pristine NiSi(010) in the Pnma setting with b as the smallest lattice parameter, surface Si atom (bonded to 4 Ni and Si, and to N of the adsorbate; 0.2 Å above the adsorbate-free surface's top heavy atom) beside intact adsorbed SiMe3(NMe2), surface coverage 0.89 nm⁻² / r2SCAN+rVV10 (remark: the thin slab distorts; the surface is metastable, as it has a lower form) / d_min(Si–Ni): 2.26 Å / Si-Ni bond length (max): 2.42 Å / Si–Si bond length: 2.50 Å / distance from surface Si to the bonded N atom of the adsorbate: 2.02 Å